First-principles data

According to r²SCAN, CoBiSb (Pmn21) has an interband imaginary permittivity ε″ at 3 eV of 30 and an interband imaginary permittivity ε″ at 5 eV of 8.2.
According to r²SCAN, GaAu₂AgBa (I-4m2, No. 119) has an interband imaginary permittivity ε″ at 3 eV of 5.3 and an interband imaginary permittivity ε″ at 5 eV of 5.0.
At the r²SCAN level, Co₄SrSi₆ (I-42m, No. 121) shows an interband imaginary permittivity ε″ at 0.5 eV of 31, an interband imaginary permittivity ε″ at 0.75 eV of 11, an interband imaginary permittivity ε″ at 1 eV of 6.2, an interband imaginary permittivity ε″ at 1.25 eV of 7.8, an interband imaginary permittivity ε″ at 1.5 eV of 10 and an interband imaginary permittivity ε″ at 2 eV of 18.
According to r²SCAN, Sc3Mg2Zn2 (C2/m) has an interband imaginary permittivity ε″ at 0.5 eV of 69, an interband imaginary permittivity ε″ at 0.75 eV of 36, an interband imaginary permittivity ε″ at 1 eV of 29, an interband imaginary permittivity ε″ at 1.25 eV of 25, an interband imaginary permittivity ε″ at 1.5 eV of 21 and an interband imaginary permittivity ε″ at 2 eV of 16.